DFT-r2SCAN run on monoclinic Ga5Ni2Y4 (P2/m) finished: Ni–Ni nearest-neighbor distance = 2.51 Å, Ni–Ga nearest-neighbor distance = 2.58 Å, Ga–Ga nearest-neighbor distance = 2.67 Å, Y–Ni nearest-neighbor distance = 2.81 Å
r2SCAN+rVV10 run on monoclinic HfTlKTe3 (P21/m) finished: Hf–Te nearest-neighbor distance = 2.78 Å, Tl–Te nearest-neighbor distance = 3.26 Å, K–Te nearest-neighbor distance = 3.47 Å
r2SCAN+rVV10 run on orthorhombic Sn2MnCuTe5 (Cmc21) finished: Cu–Te nearest-neighbor distance = 2.52 Å, Mn–Te nearest-neighbor distance = 2.74 Å, Sn–Te nearest-neighbor distance = 2.93 Å
r2SCAN+rVV10 run on rhombohedral HfTb3K3S8 (R-3m) finished: Hf–S nearest-neighbor distance = 2.58 Å, Tb–S nearest-neighbor distance = 2.73 Å, K–S nearest-neighbor distance = 3.15 Å
r2SCAN+U run on cubic Nb3PuBa4O12 (Im-3m) finished: Nb–O nearest-neighbor distance = 1.96 Å, Pu–O nearest-neighbor distance = 2.24 Å, Ba–O nearest-neighbor distance = 2.97 Å
DFT-r2SCAN run on monoclinic Zn7Pd4Y3 (C2/m) finished: Pd–Zn nearest-neighbor distance = 2.53 Å, Zn–Zn nearest-neighbor distance = 2.54 Å, Y–Pd nearest-neighbor distance = 2.89 Å
r2SCAN+rVV10 run on monoclinic HfMn2Tl3Se6 (C2/m) finished: Hf–Se nearest-neighbor distance = 2.68 Å, Mn–Se nearest-neighbor distance = 2.68 Å, Tl–Se nearest-neighbor distance = 3.20 Å
DFT-r2SCAN run on monoclinic Sn3Pd4Ge (Pm) finished: Pd–Ge nearest-neighbor distance = 2.50 Å, Pd–Sn nearest-neighbor distance = 2.65 Å